DFT results

| crystal | space group | measured | theory | remark | result |
|---|---|---|---|---|---|
| Ni2ScRuO6 | R3 | - | r2SCAN+U | - | formation energy from the elements -1.89 eV atom⁻¹ |
| ScNiGa | P63/mmc | - | r2SCAN | - | mean atomic volume 15.5 Å³ per atom |
| orthorhombic SiP<sub>2</sub> | Pbam, #55 | - | r2SCAN | - | mass per unit volume 2.26 g cm⁻³; energy relative to the most stable decomposition products -37 meV atom⁻¹; cohesive energy 3.97 eV atom⁻¹ |
| monoclinic ScHf<sub>3</sub>Te<sub>2</sub> | C2/m, #12 | - | r2SCAN+rVV10 | - | net magnetization 0.00 μ_B/atom |
| hexagonal RbNaO<sub>2</sub> | P6<sub>3</sub>/mmc, #194 | - | r2SCAN | - | formation energy from the elements -1.15 eV atom⁻¹ |
| TlPt2O3 | R-3m | - | HSE06 | - | calculated direct band gap 2.10 eV |
| monoclinic Na<sub>2</sub>FeO<sub>2</sub>(OH) | Cc, #9 | - | a study of an altermagnet's splitting in HSE06 (with r2SCAN's k-mesh correction) | from a coarse k-mesh | mean AM spin splitting at the HSE06 level 0.044 eV |
| BiTiOsO6 | P312 | - | r2SCAN | - | calculated direct band gap 1.10 eV |
| NaLiF2 | Pna21 | - | r2SCAN | - | mass per unit volume 2.71 g cm⁻³; cohesive energy 4.12 eV atom⁻¹ |
| NiScF6 | C2 | - | r2SCAN+U | - | net magnetization 0.12 μ_B/atom |
| rutile RuO<sub>2</sub> | - | plasma energy = 5.22 eV (Drude term of Drude-Lorentz fit, bulk) | PBEsol | - | electron-phonon resistivity at 300 K along the direction of highest conductivity 40.37 μΩ·cm; resistivity anisotropy ρ<sub>max</sub>/ρ<sub>min</sub> 1.03; resistivity due to phonon scattering at 77 K, calculated with Ziman's formula 2.49 μΩ·cm; phonon-limited temperature coefficient of resistivity α (300 K) 0.484 % per K; electron momentum relaxation time at 300 K (Drude model) 9.1 fs; PBEsol plasma energy 3.64 eV |
| hexagonal KV<sub>3</sub>O<sub>6</sub>(SeO<sub>3</sub>)<sub>2</sub> | P6<sub>3</sub>, #173 | - | HSE06 | - | calculated direct band gap 4.11 eV |
| tetragonal Cs<sub>2</sub>Zn<sub>3</sub>SnAs<sub>4</sub> | P4<sub>2</sub>/mcm, #132 | - | r2SCAN+rVV10 | - | mean atomic volume 26.6 Å³ per atom |
| LuPdP | Pnma | - | r2SCAN | - | mass per unit volume 10.17 g cm⁻³; energy relative to the most stable decomposition products -4 meV atom⁻¹; cohesive energy 5.28 eV atom⁻¹; total DOS at the Fermi energy 0.03 per eV per atom |
| cubic Cs<sub>2</sub>ThTeO<sub>6</sub> | Fm-3m, #225 | - | r2SCAN | - | mass per unit volume 7.45 g cm⁻³; energy relative to the most stable decomposition products 80 meV atom⁻¹; cohesive energy 4.91 eV atom⁻¹ |
| orthorhombic NaZrNSe | Pmmn, #59 | - | r2SCAN | - | formation energy from the elements -1.67 eV atom⁻¹ |
| Ni3TlGeS2 | R-3m | - | r2SCAN+rVV10 | - | formation energy from the elements -0.30 eV atom⁻¹ |
| tetragonal Fe<sub>2</sub>O(PO<sub>4</sub>) | I4<sub>1</sub>md, #109 | - | HSE06 | - | formation energy from the elements -2.06 eV atom⁻¹ |
| hexagonal SrIr<sub>3</sub>Ga<sub>2</sub> | P6/mmm, #191 | - | r2SCAN | - | calculated band gap 0.00 eV |
| tetragonal Mn<sub>2</sub>CoNiSb<sub>2</sub> | P-4m2, #115 | - | r2SCAN | - | formation energy from the elements -0.26 eV atom⁻¹ |
| tetragonal UNBr | P4/nmm, #129 | - | r2SCAN+rVV10 | - | maximum local magnetic moment 1.68 Bohr magnetons; saturation magnetic polarisation J<sub>s</sub> 0.00 T; energy gain of the FM state over the most stable alternative spin configuration -7 meV per magnetic atom |
| tetragonal NaCuSe | P4/nmm, #129 | - | HSEsol | - | formation energy from the elements -0.77 eV atom⁻¹ |
| monoclinic Si<sub>2</sub>AsPH<sub>2</sub> | P2<sub>1</sub>, #4 | - | r2SCAN | - | formation energy from the elements -0.04 eV atom⁻¹ |
| trigonal VReBr<sub>6</sub> | P31m, #157 | - | r2SCAN+U+rVV10 | - | net magnetization 0.00 μ_B/atom |